Computed values

Compound & Symmetry & System & Method & Remark & Room-temperature resistivity [μΩ cm] \\
\hline
tetragonal IrMoZn & #99 & - & DFT (r2SCAN) & - & 17.6 \\
MgLaAgSi2 & I-4m2 & - & DFT (r2SCAN) & - & 42.3 \\
tetragonal Al3W4 & #139 & - & DFT (r2SCAN) & - & 63.8 \\
rhombohedral CHf2Sn & #160 & - & DFT (r2SCAN) & - & 13.9 \\
W5Mo & P-3m1 & on the lattice of Ta5Mo & DFT-PBEsol & - & 7.9 \\
hexagonal AsSc2 & #189 & - & DFT (r2SCAN) & doubtful & 153.2 \\
PdCu6Ge & P-6m2 & - & DFT-PBEsol & - & 8.1 \\
tetragonal BaGe3Pt & #107 & - & DFT-PBEsol & - & 18.8 \\
orthorhombic ordered Ta0.75Nb0.25W & #65 & - & DFT-PBEsol & - & 5.6 \\
tetragonal Ag2Al4MoNb & #115 & constrained to the NbMoCu2Al4 lattice & DFT-PBEsol & - & 38.6 \\
HfRh2Pd & P4/mmm & - & DFT (r2SCAN) & - & 13.4 \\
cubic PdRhV6 & #200 & - & DFT-PBEsol & - & 93.5 \\
CaYRu2Si2 & P4mm & - & DFT-PBEsol & - & 43.6 \\
cubic Al3Cu & #223 & - & DFT-PBEsol & - & 17.3 \\
orthorhombic ordered W0.5Mo0.5Ru2Cu & #38 & - & DFT (r2SCAN) & - & 47.0 \\
trigonal RuV2 & #164 & constrained to the Ta2Ru lattice & DFT (r2SCAN) & - & 43.3 \\